Simulation summary

With hybrid DFT (HSE06), we obtain for cubic Na3LiTi4Ir4Sn4 (#215) an onset of strong absorption (10 per μm) of 2.213 eV, a reflectance at 589 nm of 45.48 %, a refractive index at 589 nm of 5.139, an extinction coefficient at 589 nm of 0.126, a refractive index at 193 nm of 1.584 and an extinction coefficient at 193 nm of 2.368. With SG4, we obtain for a Cd substitutional on Au (site 1 of 2) in orthorhombic La2Au3Ag (#69) (1/18 substitution) (remark: doubtful: it includes the strain energy of another functional's geometry) a substitution energy of 0.38 eV. With DFT (r2SCAN), we obtain for a Pb substitutional on Al (next to 1 Au and 3 Ge) in rhombohedral CaAuAl4Ge2 (#166) (1/16 substitution) a substitution energy of 1.39 eV. Calculations on a monoclinic Cd4ZnS3Se2(010) slab (#8) (8.2 Å thick) with BEEF-vdW yield an ionization energy of 6.14 eV. With HLE17, we obtain for orthorhombic Sr4SeTe3 (#65) a hole mass (harmonic mean over directions) of 0.509 m_e. With WC, we obtain for an orthorhombic AgCuF3(100) slab (#62) (5.5 Å thick) (remark: doubtful: it includes the strain energy of another functional's geometry) a surface energy of 0.42 J/m². With DFT (r2SCAN), we obtain for the (100) surface of CaPd4In2 (P42/mnm) (7.8 Å film) (remark: doubtful) a density of states within about 0.2 eV of the Fermi level of 0.464 states/eV per atom. With DFT (r2SCAN), we obtain for S substituting for I in BaTeI (C2/m) (1 in 10) a lattice constant a of 8.235 Å, a lattice constant b of 16.42 Å, a lattice constant c of 4.854 Å, a mean distance from the doped site to its 4 nearest neighbours of 3.046 Å and a change in volume per atom of -1.271 %. With DFT (r2SCAN), we obtain for the (110) surface of Zr4AgZn (P4/mmm) (9.2 Å film) a mean distance to the nearest neighbour of 2.887 Å, a distance between the film's outermost nuclei of 7.498 Å and a shortest distance between two atoms of 2.840 Å. Calculations on a sheet of Ti2Sn3S6Se4 (C2/m) (1 layer) with rVV10 yield a formation energy of -0.63 eV per atom. With hybrid DFT (HSE06), we obtain for a tetragonal Hf3MoRu2(110) slab (#123) (11.4 Å thick) (remark: doubtful: it includes the strain energy of another functional's geometry) a surface energy of 2.61 J/m². Calculations on tetragonal BeCN2 (#122) with MACE-MPA-0+D3(BJ) (machine-learned potential) yield a volume of 9.5 Å³ per atom. Calculations on a tetragonal Tb2BiO2(101) slab (#139) (3.7 Å thick) with DFT (r2SCAN) yield a density of states within about 0.2 eV of the Fermi level of 0.342 states/eV per atom, a spin polarisation near the Fermi level of -15.44 % and a largest spin moment on one atom of 5.817 μB. With rigid-ion Morse (force field), we obtain for Zr2TiGeO8 (Imm2) a volume of 11.4 Å³ per atom. Calculations on a neutral H vacancy in cubic K2NaCrH6 (#225) (30-site supercell) with DFT (r2SCAN) yield a mean outward shift of the defect site's first shell of neighbours of 0.053 Å and a largest shift of a host atom of 0.108 Å. Calculations on monoclinic FeNb2S6 (#12) with MACE-MPA-0 (machine-learned potential) (remark: doubtful: it includes the strain energy of another functional's geometry) yield a formation energy of -0.75 eV per atom.